Relaxed structures from a DFT study of Ge on La's site next to Zr on La's site in La2O3 (P-3m1)

They can include metastable forms, forms that only their symmetry keeps from distorting, and reference structures, such as a clean host or a free molecule. Many lattices were held, and may come from another functional. Learned potentials proposed many of the starting structures, and made any amorphous part.

A supercell with the defect (1 Ge, 46 La, 72 O and 1 Zr atoms, charge -2), relaxed in r2SCAN:
120
Lattice="0 13.6321 0 11.8057 -6.816 0 0 -6.816 -12.254" pbc="T T T"
O 11.772 -13.524 -12.193
O 9.832 -10.224 -12.25
O 7.88 -6.864 -12.2
O 7.926 0.022 -12.194
O 11.662 -7.168 -12.069
O 2.191 3.632 -12.08
La 0.032 2.253 -10.936
La 7.935 -4.622 -10.784
La 3.947 -4.548 -10.772
La 6.001 -1.186 -10.807
La 1.851 -1.131 -10.776
La 9.875 -1.095 -10.772
La 3.88 2.343 -10.789
La 1.978 5.683 -10.787
La 11.79 -11.383 -10.677
La 5.946 -7.952 -10.732
La 9.868 -7.988 -10.686
La 7.885 2.236 -10.688
O 3.939 -2.222 -10.283
O 7.92 -2.317 -10.164
O 11.792 -2.293 -10.195
O 5.876 1.102 -10.189
O 5.915 -5.681 -10.116
O 9.893 -5.708 -10.085
O 1.978 -5.625 -10.07
O 1.955 1.141 -10.146
O 7.853 -9.145 -10.022
O 9.831 1.136 -9.998
O 4 4.595 -10.049
O 11.798 -9.163 -9.925
O 3.959 -4.538 -8.381
O 5.952 -1.167 -8.445
O 0.02 2.263 -8.408
O 1.996 5.701 -8.357
O 5.928 -7.928 -8.283
O 7.902 -4.586 -8.323
O 1.95 -1.124 -8.333
O 9.825 -1.138 -8.319
O 3.953 2.294 -8.334
O 7.871 2.227 -8.199
O 11.795 2.226 -8.206
O 9.852 -7.99 -8.148
La 5.912 -5.657 -7.655
La 9.926 -5.674 -7.658
La 3.94 -2.255 -7.733
La 7.875 -2.297 -7.68
La 5.88 1.066 -7.682
La 1.948 1.155 -7.697
La 0.028 4.521 -7.724
La 3.939 4.562 -7.657
La 7.843 4.534 -7.596
La 1.983 7.96 -7.61
La 0.069 -2.318 -7.504
La 9.882 1.072 -7.475
O 2.327 -3.231 -6.268
O 5.932 -3.411 -6.167
O 7.712 -0.158 -6.214
O 4.018 -0.012 -6.2
O 0.084 0.188 -6.245
O 1.995 3.406 -6.154
O 0.033 6.393 -6.231
O 3.895 6.875 -6.161
O 9.852 -3.461 -6.131
O 5.846 3.471 -6.062
O 7.726 -6.811 -6.022
O 9.64 3.469 -5.957
La 3.854 -4.462 -4.653
La 9.869 -1.264 -4.678
La 2.062 -1.093 -4.663
La 1.85 5.715 -4.652
La 7.831 -4.573 -4.611
La 11.799 -4.603 -4.621
La 5.94 -1.127 -4.627
La 3.911 2.348 -4.618
La 7.756 2.343 -4.591
Ge 10.934 2.596 -4.554
La 5.812 5.759 -4.564
La 9.728 -7.975 -4.549
O 9.738 1.017 -4.332
O 0.048 -1.865 -4.066
O 9.798 -5.693 -3.947
O 7.869 -2.317 -3.946
O 3.986 -2.246 -3.901
O 2.007 1.163 -3.949
O 5.83 1.151 -3.946
O 0.011 4.471 -3.905
O 3.851 4.604 -3.894
O 7.699 4.594 -3.854
O 5.818 8.022 -3.884
O 2.145 7.858 -3.786
O 11.781 -4.591 -2.18
O 1.961 -1.138 -2.153
O 9.835 -1.094 -2.238
O 7.864 2.185 -2.196
O 7.846 -4.552 -2.146
O 5.943 -1.109 -2.148
O 3.909 2.329 -2.134
O 9.833 5.664 -2.102
O 1.874 5.814 -2.115
O 3.789 9.112 -2.124
O 5.842 5.732 -2.013
Zr 2.192 7.835 -1.761
La 0.002 11.224 -1.768
La 9.938 1.184 -1.687
La 9.828 -5.691 -1.49
La 7.885 -2.25 -1.505
La 11.758 -2.297 -1.478
La 3.933 -2.222 -1.476
La 1.933 1.138 -1.506
La 5.872 1.144 -1.5
La 7.878 4.473 -1.491
La 3.86 4.578 -1.481
La 5.861 8.025 -1.481
O 0.455 8.8 -1.419
O 3.593 7.032 -0.299
O 9.815 3.254 -0.115
O 1.886 3.439 -0.059
O 5.89 -3.39 -0.044
O 3.931 0.034 -0.026
O 5.962 3.364 -0.034
